{"compound": "Li₂NbO₃", "space_group": "Immm, #71", "method": "r2SCAN", "volume [Å³/atom]": 9.2}
{"compound": "Co₉Si₄B₂", "space_group": "I-42m, #121", "method": "r2SCAN", "net magnetic moment [μB/atom]": 0.42}
{"compound": "Sc₃PtGe₃", "space_group": "C2/m, #12", "system": "(001) surface", "method": "r2SCAN", "surface energy [J/m2]": 1.30}
{"compound": "Cd₅TeSe₄", "space_group": "I-4m2, #119", "method": "derived from the RPA on formation and cohesion (on r²SCAN's orbitals)", "heat of formation per weight by the RPA [kJ/g]": 0.652}